formula & symmetry & case & theory & remark & result \\
\hline
BP containing 10^17 Be atoms/cm³, grown at 900 °C and anion richness 0.5 (0 = anion-poor, 1 = anion-rich) & - & - & VASP (PBEsol with hybrid band edges) & in holes, at the solubility limit & log₁₀(doping limit/cm⁻³) 18.05 \\
Cu Σ5(210) with B and Zr & - & - & VASP (PBEsol) & - & grain-boundary energy γ_GB -0.950 J m-2; W_sep 3.63 J m-2; dilation perpendicular to the boundary plane 0.990 Å \\
cubic antiperovskite La3AlN & - & - & r²SCAN+rVV10 & - & theoretical energy band gap 0.0 eV \\
Hf2Mo3C4 & C2/m & (31-2) surface & RPBE & - & E_ads(H) from RPBE -0.57 eV; E_ads(N) from RPBE -0.78 eV; RPBE adsorption energy of H relative to that of N 0.21 eV \\
BaRe2P2 & I4/mmm & (001) surface, another cut & DFT (r2SCAN) & - & surface energy 1.1 J m-2 \\
Na2MgBeH6 & Fm-3m & - & DFT (r2SCAN) & - & mean atomic volume 9 A^3/atom \\
GaAs containing 10^20 Zn atoms/cm³, grown at 900 °C and anion richness 1 (0 = anion-poor, 1 = anion-rich) & - & - & our DFT code (r²SCAN) & - & log₁₀ of the free-hole density n_h in cm⁻³ 19.99; log₁₀ of the solute saturation concentration in cm⁻³ 20.36; solute supersaturation Δμ -0.195 eV \\
NdCuO2 & R-3m, No. 166 & - & DFT (r2SCAN) & - & enthalpy of formation -2.4 eV/atom \\